DFT results

At the scalar-relativistic r2SCAN level, the Kr–Hf pair (neutral atoms, isolated) (lowest-lying electronic state obtained) shows an energy of the second-lowest electron configuration found relative to the lowest at r = 1.1 Å of 0.38 eV, an energy of the second-lowest electron configuration found relative to the lowest at r = 1.2 Å of 0.51 eV, an energy of the second-lowest electron configuration found relative to the lowest at r = 1.3 Å of 0.67 eV, an energy of the second-lowest electron configuration found relative to the lowest at r = 1.4 Å of 0.65 eV, an energy of the second-lowest electron configuration found relative to the lowest at r = 1.5 Å of 0.45 eV and an energy of the second-lowest electron configuration found relative to the lowest at r = 1.6 Å of 0.22 eV.
According to r2SCAN+rVV10 on rescaled PBEsol geometries, TiN(553) [Fm-3m] (N-terminated (111) vicinal, no reconstruction, 2nd-lowest-energy step termination at mid-range μ in PBEsol, lowest CN = 2 (N), N step excess of +0.33 atoms per period over bulk and terrace contributions) (remark: not checked against measurements; run without spin, though a magnetic state lies lower) has a work function of 7.36 eV. Measurements on TiN (Fm-3m) find a work function of 4.7 eV.
According to ωB97M-V//r2SCAN+rVV10, the reaction AlMe2(OiPr) → AlC4H10O* + CH3* (AlMe2(OiPr) = isopropoxodimethylaluminium) on a-SiO2 with a surface OH coverage of 4.1 per nm² (A = 1.45 nm² per cell) (remark: not checked against measurements; one patch of a glass that a learned potential made; the slab has a lower form) has an energy of the adsorbed products relative to the separated reactants of -2.13 eV.
According to scalar-relativistic r2SCAN, the Nb–Sb pair (neutral atoms, isolated) (lowest-lying electronic state obtained) has an energy of the second-lowest electron configuration found relative to the lowest at r = 1.4 Å of 0.02 eV, an energy of the second-lowest electron configuration found relative to the lowest at r = 1.5 Å of 0.82 eV, an energy of the second-lowest electron configuration found relative to the lowest at r = 1.8 Å of 0.32 eV, an energy of the second-lowest electron configuration found relative to the lowest at r = 2 Å of 0.49 eV, an energy of the second-lowest electron configuration found relative to the lowest at r = 2.2 Å of 0.72 eV and an energy of the second-lowest electron configuration found relative to the lowest at r = 2.4 Å of 0.61 eV.
According to CCSD(T) with measured sublimation enthalpies, the reaction RhCl(PF3)2(g) + 1/6 Al(CH3)3(g) → Rh(s) + 1/6 AlCl3(g) + 2 PF3(g) + 1/2 CH3Cl(g) has a heat of reaction at 298 K (ΔH) of -0.68 eV.
According to PBE0-D3(BJ), the gas-phase reaction SiCl2(NMe2)2 → SiCl(NMe2)2 + Cl has a bond strength as the dissociation enthalpy at T = 298 K of 468.1 kJ mol⁻¹ and a ΔrS(298 K, 1 bar) of 149 J/(mol K).
At the PBE0-D3(BJ) level, gaseous Al(SiCl3)Cl2 shows an Al-Si bond distance, center to ligand of 2.432 Å, an Al-Cl bond distance, center to ligand of 2.077 Å, a q_IAO of the central Al of 0.79 e and a QTAIM charge on the central Al of 2.24 e.
At the PBEsol level, wurtzite AlN with Gd on 16.7% of the cation sites ((0001) film at +2% biaxial strain, one quasi-random Al40Gd8N48 cell, uniform polarization reversal through the layered hexagonal structure) (remark: the same calculation in r2SCAN+rVV10 missed its lab check; real films switch at far lower fields) shows an E_c,int from the path's maximum slope, forward direction of 24.1 MV/cm and a backward-switching intrinsic E_c, from the steepest gradient of the energy–polarization path of 23.7 MV/cm.
According to r2SCAN+rVV10, one Ar atom in sp²-bonded amorphous BN (guest stationary in the most stable position of one cell, its centre 3.17 Å from the nearest atom of the empty glass, nearest guest–host pair Ar–B at 3.17 Å) (remark: the glass is a bond-switching model) has a highest harmonic vibrational wavenumber of the guest in the rigid glass of 80 cm^-1, a harmonic vibrational frequency of the guest's 2nd highest mode with the glass atoms frozen of 50 cm^-1 and a 3rd highest guest harmonic frequency in the frozen-host approximation of 40 cm^-1.
According to PBE0-D3(BJ), the gas-phase reaction cyclo[CH2CH2CH2CH2CH2CH2CHCH] → cyclo[CH2CH2CH2CH2CHCHCHCH] + H2 (remark: not checked against measurements) has a ΔH_rxn at 298 K of 101.8 kJ mol⁻¹ and an entropy change of the reaction at 298 K and 1 bar of 115 J/(mol K).
At the HSE06 on r2SCAN geometries level, an O atom (neighbours Ga at 1.92 Å (which has 5 O), In at 2.10 Å (3 O), In at 2.25 Å (5 O); 2.56 Å from the defect) at an O vacancy (charge +1; the missing O was bonded to 3 In; nearest metals In at 1.7 Å, In at 2.2 Å, In at 2.3 Å, Ga at 3.1 Å and Zn at 3.4 Å) in amorphous phase of In-Ga-Zn-O with 2:3:1 cation stoichiometry (remark: a learned potential made the glass; this form is never the stable one in HSE06) shows a site-projected s spin magnetisation (PAW sphere) of 0.009 electrons and a p component of the local spin magnetization in the PAW sphere of 0.096 electrons.
According to HSE06 on r2SCAN geometries, an O atom (bonded to 3 In and 1 Ga; 3.35 Å from the defect) at an O vacancy holding one H (charge +1; as H on metal; the missing O was bonded to 3 In and 1 Zn; nearest metals Zn at 1.8 Å, In at 2.1 Å, In at 2.4 Å, In at 2.5 Å and Ga at 3.6 Å) in glassy InGaZnO4 (remark: such values missed their lab check; a learned potential made the glass) has a ¹⁷O quadrupolar coupling constant C_Q of 2.07 MHz.
According to PBEsol + transition-state theory with r2SCAN vibrations, a vacancy on the Si sublattice (VSi) in RhSi [Pnma] (remark: the same calculation in r2SCAN missed its lab check on diffusion in compounds) has a log10 D_d ∥ c (defect diffusivity in cm²/s, T = 300 °C) of -16.7.
According to r2SCAN+rVV10, an inhibitor layer of butanethiol (bound by BuSH + OH* → C4H9S* + H2O) on amorphous WO3 with 4.1 OH/nm² (model of the native oxide on W) (A = 1.46 nm² per cell) (remark: this method missed its lab check on layers' densities and losses; one patch of a glass that a learned potential made; the full layer is unfavourable at 200 °C and 100 Pa; this layer may not form) has a saturation coverage, until sites run out or further molecules gain over 0.5 eV less than the first of 4.1 molecules per nm².
At the RPBE//rev-vdW-DF2 level, the reaction Al(CH3CH(CH2)CH3)(N(CH3)2)* → Al(N(CH3)2)* + CH3CH(CH2)CH3* on Al-terminated Al3Ti(110) shows an activation energy from the adsorbed reactant of 0.97 eV.
According to ωB97M-V/SMD//B3LYP-D4, the reaction in which HF2⁻, accompanied by NH4⁺, splits the Si–N bond of the silicon nitride model fragment Si(NHSiH3)2F-NHSiH3 in an aqueous medium (associative route in 1 M pre-associated etchant with 3 extra explicit solvent waters) (remark: this method missed its lab check) has a ΔG(separated reactants → product complex) at 25 °C of -41.3 kJ mol⁻¹.
According to HSE06 on r2SCAN geometries, an O atom (bonded to 3 In; to 3 In and 1 Zn without the defect; 3.31 Å from the defect) at interstitial H (charge -1; as H on metal; nearest metals In at 1.8 Å, In at 2.0 Å, Ga at 3.2 Å, In at 3.3 Å and Zn at 3.5 Å) in amorphous In-Ga-Zn oxide (In:Ga:Zn = 10:1:1) (remark: such values missed their lab check; a learned potential made the glass; usually not the lowest form at this charge) has a ¹⁷O quadrupolar coupling constant C_Q of 2.50 MHz.
At the HSE06 on r2SCAN+rVV10 geometries level, HfO2:(La,Ta) in the polar Pca2₁ phase, on 6.25% and 6.25% of cation sites respectively (unstressed, one Hf28La2Ta2O64 SQS, uniform polarization inversion, polar → tetragonal → reversed polar) shows a computed electronic band gap (at the transition state) of 5.55 eV.
According to PBEsol + Landauer transport, Si substituting for Ni at the Σ5 (210)[001] symmetric tilt grain boundary in CsCl-type NiAl (1.36 solute atoms per nm²) (remark: the same calculation in r2SCAN missed its lab check on pure metals' clean boundaries; may not be converged) has an increase in resistance-area product over the clean boundary of 0.069 fΩ m², an AR of 0.852 fΩ m², a mean electron reflectivity of 46.5 % and an area-normalized Landauer conductance of 0.5464 ×10¹⁵ S/m².
According to r²SCAN, an Mo atom occupying an W site in amorphous W36Si14N50 (arithmetic mean over sites) (remark: a learned potential made the glass) has a Bader charge on the Mo atom of 1.04 e, a volume of the Bader basin of Mo of 14.2 Å^3, a magnetic moment of the molybdenum atom, m(Mo) of 0.1 Bohr magnetons and a distance from Mo to its nearest neighbor of 2.04 Å.
At the r2SCAN+rVV10 level, a short-circuited Pt(111)/wurtzite Al0.67Sc0.33N(0001)/Pt(111) capacitor (single-domain ordered alloy film of 10 cation planes, less abundant cation in zigzag chains, atomically sharp contacts to fcc platinum strained to the film, first plane at the interface P points away from) (remark: not checked against measurements) shows an out-of-plane polar offset Δz(cation–anion) at cation plane 7 of 0.51 Å, an out-of-plane polar offset Δz(cation–anion) at cation plane 8 of 0.51 Å, an out-of-plane polar offset Δz(cation–anion) at cation plane 9 of 0.51 Å and an out-of-plane polar offset Δz(cation–anion) at cation plane 10 of 0.56 Å.
At the DD-PBE0 on HSE06 geometries level, the O–Si complex (O_i–Si_Ga) in monoclinic Ga2O3 (charge 0, spin 1/2, on the Ga site with 4 O at a mean 1.84 Å, about C1 symmetry, nucleus: Si with 5 O at 1.69 to 1.76 Å, part of the defect, 1.7 Å from the atom with the most spin) (remark: this charge is never the stable one; the isotropic part lacks core polarization) shows an isotropic HFCC of ²⁹Si of 37.6 MHz and a ²⁹Si anisotropic HFCC A_aniso (A∥ = A_iso + 2A_aniso) of -1.42 MHz.
At the ωB97X-D3(BJ) level, gaseous SbOBr⁺ (doublet, cation of: bromooxoantimony) shows an antimony–oxygen distance of 1.905 Å, an antimony–bromine distance of 2.374 Å and a θ_Br-Sb-O of 92 degrees.
At the r²SCAN level, the Ti–C complex (TiSi–CSi) in 4H-SiC [P6_3mc] (4H polytype, charge 0, C1 symmetry, local vibrational mode: the highest of 5 found about its light atoms, mostly of atoms other than the defect's C, in a phonon gap) (remark: the defect has a further local mode, which wasn't calculated) shows a fraction of the mode's kinetic energy on one C atom 1.66 Å from the defect C atom of 0.28, a fraction of the mode's kinetic energy on one C atom 1.70 Å from the defect C atom of 0.14, a fraction of the mode's kinetic energy on one C atom 1.63 Å from the defect C atom of 0.10, a mode kinetic energy fraction on the defect C of 0.06, a squared amplitude of the normalized mass-weighted eigenvector on a nearby C atom (larger value of 2 such atoms) of 0.06 and a fraction of the mode's kinetic energy on one C atom 1.69 Å from the defect C atom of 0.03.
At the r²SCAN level, an O atom (bonded to 2 In and 2 Zn; 2.76 Å from the defect) at an O vacancy (charge +2; the missing O was bonded to 1 In, 1 Ga and 1 Zn; nearest metals In at 2.3 Å, Zn at 2.5 Å, Ga at 2.7 Å, In at 3.4 Å and In at 3.5 Å) in amorphous phase of In-Ga-Zn-O with 1:1:4 cation stoichiometry (remark: not checked against measurements; a learned potential made the glass; without the cell's charged background, about 0.2 eV higher per unit of positive charge; with the core hole its sign may differ) shows an O 1s XPS binding energy shift (initial-state approximation) referenced to the mean of all O sites in the defect-free film of 0.49 eV and an initial-state O 1s core-level binding energy shift relative to the same atom in the defect-free structure of 0.12 eV.
At the r2SCAN+rVV10 level, La-doped, O-deficient anatase TiO2 (2 La_Ti + 1 V_O in 16 f.u.) (most stable configuration found, fully relaxed cell, P1 symmetry) (remark: not checked against measurements; the anatase cell is partly reconstructed) shows an average Ti bond length of 1.938 Å, an effective coordination number (ECoN) of Ti of 5.6, an average La bond length of 2.368 Å and an effective coordination number (ECoN) of La of 5.7.
According to ωB97M-V//ωB97X-D3(BJ), the reactant complex of the gas-phase ligand exchange AlH(CH3)2 + BH3 → AlH2(CH3) + BH2CH3 (singlet) (remark: not checked against measurements) has a H − H(separated reactants) at 298 K of -171.7 kJ mol⁻¹.
According to PBEsol on rescaled r2SCAN geometries (VASP), Ni interstitial at the (111) ISF in Si [Fd-3m] (q = 0, with respect to the lowest-energy site in the bulk) (remark: not checked against measurements) has a site energy at 1.6 Å from the fault center with 2 Si neighbors of -0.361 eV.
At the r2SCAN ΔSCF on HSE06 geometries level, an O atom (bonded to 2 Al at 1.69 to 1.74 Å with an angle of 130°; 3.0 Å from the defect's centre; 1.2 Å into the amorphous Al2O3 from the interface at the N face (000-1) of Al0.25Ga0.75N) at an O vacancy (charge +2; 3.9 Å into the amorphous Al2O3 from the interface at the N face (000-1) of Al0.25Ga0.75N) in a stack of Al2O3-on-Al0.25Ga0.75N heterostructure with (0001) substrate orientation (remark: atoms' shifts narrowly missed their lab check; one small model of the interface; the glass has partly ordered; includes a wider rearrangement of the stack; atoms move off their sites) shows an O 1s BE shift (reference: mean peak position inside the amorphous Al2O3, defect absent) of -0.72 eV.
According to r2SCAN+rVV10, benzoic acid adsorbed on pristine Mo(110) (A = 1.12 nm² per cell) has a shift in the slab cell's dipole moment caused by adsorption (positive end towards vacuum counted as positive) of 0.45 e Å, a change in work function upon adsorption of -0.78 eV, a ZPE correction to the adsorption energy of -0.14 eV and an entropy change upon adsorption within the harmonic approximation, T = 250 °C, p = 1 bar of -226 J/(mol K).
At the B2GP-PLYP-D3(BJ)//ωB97X-D3(BJ) level, the gas-phase dissociative ionization e⁻ + GaMe2(OH2) → GaMe(OH2)⁺ + CH3 + 2 e⁻ (remark: not checked against measurements) shows a thermodynamic energy threshold E_thr at 0 K of 8.38 eV.
According to HSE06 on r2SCAN+rVV10 geometries, a dopant–vacancy pair (Mg on Ti, vacancy on O) at the 180° domain wall parallel to (100) in tetragonal BaTiO3 (a and b fixed to the SrTiO3 lattice, charge state 0, defect pair at (0.5, 0.5, 0.5) and (0.5, 0.5, 0) in the nonpolar parent cell, wall area 65 Å² per pair, wall kept planar during motion) (remark: not checked against measurements; may not be converged with the cell's length) has a pristine-wall migration barrier for the same area of wall of 0.413 eV.